Ir4RhCr3 (space group I4/mmm) was studied in r²SCAN, where its ħω_p equals 4.45 eV, its Fermi-surface rms average of vF equals 3.78 ×10⁵ m/s, its ρλ equals 10.3 ×10⁻¹⁶ Ω m², its minimum unscreened plasma frequency equals 2.67 eV, its highest plasma frequency ωp in any direction equals 5.11 eV and its ρλ product along the best axis equals 7.91 ×10⁻¹⁶ Ω m².
In5Zn (space group C2/m) was studied in r²SCAN, where its average Bader volume of Zn equals 19.4 Å^3 and its average Bader volume of In equals 25.5 Å^3.
Sr3Ca12Y (space group P4/mmm) was studied in r²SCAN, where its mean Bader effective charge QB of Sr equals 0.85 e, its mean Bader effective charge QB of Ca equals 0.09 e and its mean Bader effective charge QB of Y equals -3.57 e.
Within r²SCAN, ZrBi2O5 (space group Pnma) is found to have an occupation n_6s per Bi atom of 1.8, a VBM-referenced center of mass of the occupied Bi 6s partial DOS of -8.72 eV, an occupation n_6p per Bi atom of 1.3, a VBM-referenced center of mass of the occupied Bi 6p partial DOS of -4.39 eV, an occupation n_4d per Zr atom of 1.7 and a VBM-referenced center of mass of the occupied Zr 4d partial DOS of -3.99 eV.